Computed values

[HSE06] RuPd3SiGe3 (space group Pm, no. 6): electronic DOS in a window of about ±0.4 eV centered on the Fermi energy = 0.218 states/eV per atom
[HSE06] SrPd4Ag (space group F-43m, no. 216), v_Pd^×, 24-atom cell: electronic DOS in a window of about ±0.4 eV centered on the Fermi energy = 0.491 states/eV per atom
[PBEsol] Ni2AuInSb (space group P3m1, no. 156), v_Au^×, 45-atom cell: electronic DOS in a window of about ±0.4 eV centered on the Fermi energy = 0.457 states/eV per atom
[PBEsol] TaSi2 (space group P3212, no. 153), Cr_Si, 1 in 18: electronic DOS in a window of about ±0.4 eV centered on the Fermi energy = 0.375 states/eV per atom, spin polarisation of the electronic states near the Fermi level = 9.50 %, total magnetization of the cell = 1.82 μ_B, highest spin moment of any atom = 1.667 μ_B